DFT results

Q: What does the study of adsorption in HSE06 (starting from r2SCAN's structures) give for a (001)-oriented surface of orthorhombic Mg-Pd-In compound MgPd2In3 (Cmcm)?
A: The C adsorption energy (HSE06) is 4.761 eV, the CH3 adsorption energy (HSE06) is 0.84 eV and the HSE06 adsorption energy difference E_ads(C) − E_ads(CH3) is 3.92 eV.

Q: What does the study of adsorption in HSE06 (starting from r2SCAN's structures) give for a (101)-oriented surface of triclinic K2GeSe3 (P-1)?
A: The C adsorption energy (HSE06) is 5.06 eV.